| Compound | Space group | System | Functional | Result |
|---|---|---|---|---|
| SnIn₄S₃ | I4/mmm, tetragonal | on the lattice of In4GeS3 | DFT-r2SCAN | electronic density of states near the Fermi level (within about 0.2 eV) 0.241 states/eV per atom |
| PtPdF₆ | R3̄, rhombohedral | +0.5% uniaxial strain along [0001] | OFR2 | electronic density of states near the Fermi level (within about 0.2 eV) 1.070 states/eV per atom |
| Cd2PtAg | P4/mmm | - | WC | electronic density of states near the Fermi level (within about 0.2 eV) 0.288 states/eV per atom |
| Ru₅Ge | P2/m, monoclinic | +1% uniaxial strain along [010] | DFT (LDA) | electronic density of states near the Fermi level (within about 0.2 eV) 1.082 states/eV per atom |
| Ga₃MgCa | I4̄m2, tetragonal | on the lattice of CaZnGa3 | DFT-r2SCAN | electronic density of states near the Fermi level (within about 0.2 eV) 0.213 states/eV per atom |
| PbCoRuO₆ | P312, trigonal | at 8 GPa | DFT-r2SCAN | electronic density of states near the Fermi level (within about 0.2 eV) 0.295 states/eV per atom; spin polarization around the Fermi energy -17.52 %; maximum atom-resolved spin moment 1.565 μB |
| Zr₂SSeTe₂ | P3m1, trigonal | -3% biaxial strain in the (0001) plane, other dimensions held | rVV10 | electronic density of states near the Fermi level (within about 0.2 eV) 0.283 states/eV per atom; ΔE vs. the undeformed cell 17.36 meV/atom; half-trace of the in-plane stress tensor (compression negative) -3.429 GPa |
| HfSnSe2Te2 | P-3m1 | -3.6% uniaxial strain along [0001], other dimensions held | r2SCAN+D3(BJ) | electronic density of states near the Fermi level (within about 0.2 eV) 0.138 states/eV per atom; ΔE vs. the undeformed cell 4.507 meV/atom; longitudinal stress in uniaxial tension (+) or compression (−) -1.526 GPa |
| TaHf₂CN | R3m, rhombohedral | - | DFT-r2SCAN | electronic density of states near the Fermi level (within about 0.2 eV) 0.198 states/eV per atom; Drude plasma energy ħω_p averaged over directions 3.406 eV; intraband plasma frequency ωp (E ∥ ab) 3.107 eV; c-axis Drude plasma frequency 3.935 eV; direction-averaged resistivity scaling figure of merit (ρ0λ) 24.33 10⁻¹⁶ Ω m²; ρλ figure of merit for basal-plane transport 28.17 10⁻¹⁶ Ω m² |
| IrB | P-6m2 | - | optB88-vdW | electronic density of states near the Fermi level (within about 0.2 eV) 0.420 states/eV per atom; Fermi-surface average of vF 4.231 10⁵ m/s; ΔE (vs. P4/nmm phase) -13.83 meV/atom |
| Sc4C2SbAs | P-6m2 | - | LAK | electronic density of states near the Fermi level (within about 0.2 eV) 0.259 states/eV per atom |
| Pt₂Ta | I4/mmm, tetragonal | - | MS2 | electronic density of states near the Fermi level (within about 0.2 eV) 0.406 states/eV per atom; Fermi-surface average of vF 5.101 10⁵ m/s |